HSE06 ΔSCF on r2SCAN+rVV10 geometries gives a C atom (in a molecule with no bond to the surface; bonded to 2 H, O and C; one of 3 alike) of intact adsorbed B(OEt)3 on α-cristobalite SiO₂ (101) with silanol number αOH = 4.9 nm⁻² (single silanols) (coverage 0.61 per nm²) (remark: not checked against measurements) a core-level C 1s binding-energy shift (relative to C bonded to 2 H, O and C in gaseous B(OEt)3) of 0.45 eV.
HSE06 ΔSCF on r2SCAN+rVV10 geometries gives a C atom (in C4F3; bonded to F and C, and to N of the surface) of reacted hexafluorobutadiene (split into 3 × F (on Al) and C4F3 (on Al and N)) on bare AlN(101̄0) surface (coverage 1.08 per nm²) (remark: not checked against measurements; other products may be lower; less sure, as electrons probably drifted into a level that the hole pulls down) a C 1s XPS chemical shift referenced to the C atom bonded to C and 2 F in the free C₄F₆ molecule of -2.66 eV.
HSE06 ΔSCF on r2SCAN+rVV10 geometries predicts that a C atom (in C2H5Ga; bonded to 2 H, C and Ga) of reacted GaEt3 (split into C2H5Ga (on N) and 2 × C2H5 (on Si)) on bare β-Si3N4(0001) (coverage 0.67 per nm²) (remark: not checked against measurements; the surface is metastable, as it has a lower form; other products may be lower) has a C 1s CLS relative to C bonded to 2 H, C and Ga in gas-phase TEGa of 0.02 eV.
PBEsol ΔSCF on r2SCAN+rVV10 geometries gives a C atom (bonded to H, N and C; one of 2 alike) of intact adsorbed pyridine on fluorinated (001) surface of monoclinic HfO₂ with a bridging F coverage of 7.6 nm⁻² (coverage 0.95 per nm²) (remark: not checked against measurements; one of several forms of this termination; the surface is metastable, as it has a lower form) a CLS of C 1s relative to C bonded to H, N and C in gaseous pyridine (C5H5N) of 0.31 eV.
r2SCAN ΔSCF on HSE06 geometries gives a C atom (bonded to 1 O at 1.44 Å and 3 Si at 1.90 to 1.93 Å; 2.5 Å from the defect's centre; 0.1 Å into the 4H-SiC from the interface) at interstitial H (charge +1; 2.1 Å into the 4H-SiC from the interface) in a stack of SiO2 on 4H-SiC(1-100) (remark: atoms' shifts narrowly missed their lab check; one small model of the interface) a C 1s binding energy shift with respect to the same atom without the defect of 1.05 eV.
r2SCAN ΔSCF on r2SCAN+rVV10 geometries predicts that a C atom (in C5H7O2; bonded to 3 H and C; one of 2 alike) of reacted acetylacetone (enol) (split into C5H7O2 (on Zn) and H (on O)) on hydroxylated (0001) slab of wurtzite ZnO (bridging OH: 5.6 nm⁻²) (coverage 0.92 per nm²) (remark: not checked against measurements; the slab has an unscreened polarization field; other products may be lower) has a C 1s chemical shift relative to C bonded to 3 H and C in gas-phase Hacac, mean of 2 such atoms of -2.08 eV, an initial-state part of the C 1s shift (relative to C bonded to 3 H and C in gaseous Hacac, a mean over 2 such atoms) of -0.77 eV and a final-state (screening) part of the C 1s shift (relative to C bonded to 3 H and C in gaseous Hacac, a mean over 2 such atoms) of -1.31 eV.
r2SCAN ΔSCF gives C on O's site next to Ga on Hf's site in HfZrO4 (Pc) (polar orthorhombic phase, Hf and Zr in alternate (001) planes, charge +1, on the O site with 2 Hf at 2.12 to 2.24 Å and 2 Zr at 2.15 to 2.26 Å, atom: C with 2 O at 1.46 to 1.50 Å, 1 Ga at 1.93 Å and 2 Zr at 2.36 to 2.79 Å, part of the defect) (remark: such values missed their lab check) a C 1s XPS chemical shift vs. C on the O site (q = -2) of 5.72 eV, a C 1s BE shift due to initial-state effects, relative to the C-on-O defect at q = -2 of 5.21 eV and a core-hole screening contribution to the C 1s binding-energy shift with respect to substitutional C_O with charge -2 of 0.51 eV.
HSE06 ΔSCF on r2SCAN+rVV10 geometries gives a C atom (in a molecule with no bond to the surface; bonded to H, 2 C and Zr; one of 5 alike) of intact adsorbed ZrCp(NMe2)3 on hydroxylated α-Al₂O₃(0001) surface with 15.3 bridging OH groups per nm² (coverage 0.73 per nm²) (remark: not checked against measurements) a core-level shift of C 1s relative to C bonded to H, 2 C and Zr in gaseous ZrCp(NMe2)3 of -0.98 eV.
r2SCAN ΔSCF gives S on C's site next to a vacancy of Si in 4H-SiC (P63mc) (4H polytype, charge -2, on the Si site with 4 C at 1.88 to 1.89 Å and the C site with 4 Si at 1.88 to 1.90 Å, atom: C with 3 Si at 1.78 Å, 2.1 Å from the defect) (remark: such values missed their lab check) a C 1s XPS chemical shift vs. the equivalent site in the defect-free crystal of -2.62 eV, a ΔEB(C 1s) relative to the perfect-crystal C site average of -2.64 eV, an initial-state C 1s binding-energy shift with respect to the corresponding site in the pristine crystal of -2.42 eV and a final-state relaxation contribution to the C 1s BE shift from the perfect-lattice value at the same site of -0.20 eV.
PBEsol ΔSCF on r2SCAN+rVV10 geometries predicts that a C atom (in C4H9S; bonded to 2 H and 2 C; 2.5 Å above the adsorbate-free surface's top heavy atom) of reacted BuSH (split into C4H9S (on Zr) and H (on O)) on bare monoclinic-phase ZrO₂ (1̄11) substrate (coverage 0.75 per nm²) (remark: not checked against measurements; other products may be lower) has a core-level C 1s binding-energy shift (relative to C bonded to 2 H and 2 C in gaseous BuSH, 1.52 and 1.53 Å from its heavy neighbours) of -0.84 eV.
r2SCAN ΔSCF on r2SCAN+rVV10 geometries gives a C atom (bonded to H and 2 C; one of 3 alike) of intact adsorbed Pt(MeCp)Me3 on bare TiN(100) surface (coverage 0.86 per nm²) (remark: not checked against measurements; partly dissociated, with a bond stretched by over 18%) a core-level C 1s binding-energy shift (relative to C bonded to H, 2 C and Pt in gaseous Pt(MeCp)Me3, a mean over 3 such atoms, after adding the adsorbate-free surface's work function) of -2.86 eV, an initial-state part of the C 1s shift (relative to C bonded to H, 2 C and Pt in gaseous Pt(MeCp)Me3, a mean over 3 such atoms, after adding the adsorbate-free surface's work function) of -1.20 eV and a final-state (screening) part of the C 1s shift (relative to C bonded to H, 2 C and Pt in gaseous Pt(MeCp)Me3, a mean over 3 such atoms, after adding the adsorbate-free surface's work function) of -1.66 eV.
r2SCAN ΔSCF on r2SCAN+rVV10 geometries gives a C atom (bonded to O and Cr; one of 3 alike) of intact adsorbed Cr(CO)6 on uncovered (110) face of molybdenum (coverage 0.89 per nm²) (remark: not checked against measurements) a C 1s CLS with the bare substrate's work function added, vs. gaseous Cr(CO)₆ (C site bonded to O and Cr) of -2.82 eV, an initial-state part of the C 1s shift (relative to C bonded to O and Cr in gaseous Cr(CO)6, after adding the adsorbate-free surface's work function) of -0.22 eV and a final-state (screening) part of the C 1s shift (relative to C bonded to O and Cr in gaseous Cr(CO)6, after adding the adsorbate-free surface's work function) of -2.60 eV.
r2SCAN ΔSCF gives the C–H complex (C_P–Hᵢ) in zincblende InP (charge 0, atom: C with 1 H at 1.11 Å and 3 In at 2.22 Å, part of the defect) (remark: such values missed their lab check; one k-point can split like atoms by about 0.3 eV) a C 1s XPS chemical shift vs. C on the P site (q = -1) of 0.43 eV, a C 1s BE shift due to initial-state effects, relative to the C-on-P defect at q = -1 of 0.12 eV and a core-hole screening contribution to the C 1s binding-energy shift with respect to substitutional C_P with charge -1 of 0.31 eV.
PBEsol ΔSCF on r2SCAN+rVV10 geometries gives a C atom (in CH3; bonded to 3 H, and to 3 Ru of the surface) of the adsorbed product of the step SiMe3* → SiMe2* + Me* (earlier: SiMe3(NMe2) dissociates at its bond to NMe2) on uncovered (0001) face of ruthenium (coverage 0.99 per nm²) (remark: not checked against measurements; the product may have lower forms) a core-level C 1s binding-energy shift (relative to C bonded to 3 H and Si in gaseous SiMe3(NMe2), after adding the adsorbate-free surface's work function) of -0.26 eV.
r2SCAN ΔSCF on r2SCAN+rVV10 geometries gives a C atom (bonded to 2 H and 2 C; 2.9 Å above the adsorbate-free surface's top heavy atom) of intact adsorbed Ru(EtCp)2 on clean (100) facet of the cubic polymorph of TaN (distorted structure) (coverage 0.65 per nm²) (remark: not checked against measurements; the thin slab distorts; the surface is metastable, as it has a lower form; a lower magnetic state wasn't used; partly dissociated, with a bond stretched by over 18%; the slab is probably too thin, so it may be 0.4 eV off; a bond of the surface opens) a core-level C 1s binding-energy shift (relative to C bonded to 2 H and 2 C in gaseous Ru(EtCp)2, after adding the adsorbate-free surface's work function) of -1.62 eV, an initial-state part of the C 1s shift (relative to C bonded to 2 H and 2 C in gaseous Ru(EtCp)2, after adding the adsorbate-free surface's work function) of 0.19 eV and a final-state (screening) part of the C 1s shift (relative to C bonded to 2 H and 2 C in gaseous Ru(EtCp)2, after adding the adsorbate-free surface's work function) of -1.81 eV.
PBEsol ΔSCF on r2SCAN+rVV10 geometries predicts that a C atom (bonded to 3 H and Si) of intact adsorbed SiMeCl3 on Ir(111) slab with a p(2×2) array of O adatoms in threefold fcc positions (¼ monolayer) (coverage 0.98 per nm²) (remark: not checked against measurements; at best metastable, as a reacted form is lower) has a core-level C 1s binding-energy shift (relative to C bonded to 3 H and Si in gaseous SiMeCl3, after adding the adsorbate-free surface's work function) of -0.85 eV.
r2SCAN ΔSCF on r2SCAN+rVV10 geometries predicts that a C atom (in C5MoO5; bonded to O and Mo, and to Pd of the surface; one of 3 alike) of reacted Mo(CO)6 (split into C5MoO5 (on Pd) and CO (on Pd)) on uncovered (111) face of palladium (coverage 0.95 per nm²) (remark: not checked against measurements; other products may be lower) has a C 1s core-level shift (work function of the adsorbate-free surface added) with respect to C bound to O and Mo in gaseous molybdenum hexacarbonyl of -2.77 eV, an initial-state part of the C 1s shift (relative to C bonded to O and Mo in gaseous hexacarbonylmolybdenum, after adding the adsorbate-free surface's work function) of -0.08 eV and a final-state (screening) part of the C 1s shift (relative to C bonded to O and Mo in gaseous hexacarbonylmolybdenum, after adding the adsorbate-free surface's work function) of -2.69 eV.
PBEsol ΔSCF on r2SCAN+rVV10 geometries predicts that a C atom (bonded to H and 2 C, and to Si of the surface; one of 2 alike) of intact adsorbed CpH on clean NiSi(010) surface (indexed in Pnma with b as the shortest axis) (coverage 0.89 per nm²) (remark: not checked against measurements; the thin slab distorts; the surface is metastable, as it has a lower form) has a core-level C 1s binding-energy shift (relative to C bonded to H and 2 C in gaseous CpH, C-C 1.35 to 1.49 Å, after adding the adsorbate-free surface's work function) of -1.29 eV.